DFT results

* NaBa$_{2}$CsCl$_{6}$ in R3: DFT-PBEsol lowest zone-center optical phonon frequency (negative if imaginary) 43.59 1/cm, direction-averaged optical dielectric constant 2.597, direction-averaged n(0) 1.612, birefringence Δn (n$_{e}$ − n$_{o}$) -0.010
* HfRuTiSi$_{2}$ in I$\bar{4}$m2: DFT-r2SCAN lowest zone-center optical phonon frequency (negative if imaginary) 108.0 1/cm